First-principles data

Crystal; Space group; System; Method; Surface energy [J/m2]
YScN2; C2/m; (010) surface, 5.0 Å film; PET-MAD-S 1.6 (machine-learned potential); 2.77
intermetallic W5Mo; C2/m; (110) surface, 12.0-Å-thick slab; EAM (force field); 2.98